First-principles data

Formula & Symmetry & System & Method & Remark & Result \\
\hline
Hf3S2SeTe3 & #157 & two-dimensional (2D) nanosheet, 3-layer & HSE06+D3(BJ) & doubtful: this k-mesh is coarse for a metal & valence band maximum below the vacuum level 5.00 eV \\
(110) CrTaC2 surface & #123 & 10.8 Å thick film & MACE-MPA-0 (machine-learned potential) & - & surface energy γ 1.57 J/m² \\
TaMo3Ge4Si4 & #6 & substitutional Ga impurity at the Si site (Ga_Si) (next to 3 Ge, 3 Mo, 2 Si and 2 Ta), 1/8 substitution & optPBE-vdW & - & electronic density of states near the Fermi level (within about 0.4 eV) 0.320 states/eV per atom \\
Ta5Mo2 & - & (0001)-oriented slab, around 13 Å thick, {111} surface in the parent cubic setting & LDA & - & electronic density of states near the Fermi level (within about 0.2 eV) 1.131 states/eV per atom \\
L12 PtNi3 & Pm-3m & Sc substituting for Ni, 1 in 24 & PBEsol & - & electronic density of states near the Fermi level (within about 0.4 eV) 1.483 states/eV per atom; near-E_F spin polarization -47.03 %; highest spin magnetic moment among all atomic sites 0.703 μ_B \\
Cd2HgSSe2 & Cmc21 & - & PET-MAD-S 1.6 (machine-learned potential) & - & softest optical mode frequency at q = 0 (negative if unstable) 28.32 cm⁻¹ \\
Pd4AuSn & C2/m & - & PBEsol & without LO-TO splitting & highest-frequency Γ mode without LO–TO splitting 204 cm⁻¹ \\
RhBiS & #198 & substitutional Sb impurity at the Bi site (Sb_Bi), 1/8 substitution & evGW0@PBEsol & - & computed width of the largest electronic gap close to E_F 0.929 eV; computed gap between the highest occupied and lowest unoccupied levels 0.929 eV \\
(101) La2NiAl4Ge2 surface & #139 & 16.6 Å thick film & HSE06 & - & work function 3.48 eV \\
Ru3Rh2CoAl6 & #71 & - & MS0 & - & electronic density of states near the Fermi level (within about 0.4 eV) 0.299 states/eV per atom \\
Sc6Sb3AsSe2 & #12 & neutral Sb-on-Se antisite defect (Sb_Se), supercell size: 36 atoms, reference: pure elements & PET-OMat-S (machine-learned potential) & - & defect formation energy 1.45 eV \\
(100) Zr2Co2Al surface & #127 & 3.4 Å thick film & r²SCAN+rVV10 & - & surface energy γ 2.21 J/m² \\